Simulation summary

Compound, Symmetry, Case, Functional, Result
bulk Janus 3R-molybdenum sulfoselenide, -, -, r2SCAN+rVV10, magnetic moment 0.0 μB/atom
Fe2 O6 P1 Rb1, I4̄2d, -, r²SCAN, volume 18 Å³/atom
Al1 Cs2 Ga1 S4, C2, -, GGA-PBE, formation energy -1.2 eV/atom
Ra2 Sr1 Te6, I422, -, r2SCAN+rVV10, volume 39 Å³/atom
ScAlO3 perovskite, Pnma, -, r²SCAN, formation energy -3.6 eV/atom
Y(OH)F₂·H₂O, Pnma, -, r2SCAN+rVV10, volume 9 Å³/atom
ZrO2, C2/m, -, GGA-PBEsol, magnetic moment 0.0 μB/atom
α-lanthanum metaborate, -, "gap: HSE06, wavelength: 589, thickness: 500", r²SCAN, calculated Kane energy of the transition across the least direct gap 0.00 eV
Ir1 Mn1 O6 Y2, P2₁/c, -, r²SCAN, largest atomic moment 3.24 μB; magnetisation 0.00 T; lead of parallel spins over the best other order -10 meV per magnetic atom
InIBr2, C2/m, -, optB86b-vdW, lattice energy 142.5 kJ/mol
aluminium telluride (Al₂Te₃), Cc, -, HSE, volume 33 Å³/atom
RbHS·H2O, Cmc21, -, rev-vdW-DF2, magnetic moment 0.0 μB/atom